DFT results

With r2SCAN meta-GGA, we obtain for orthorhombic ZnNiCa₂ [Amm2, no. 38] a volume of 23.9 Å³ per atom.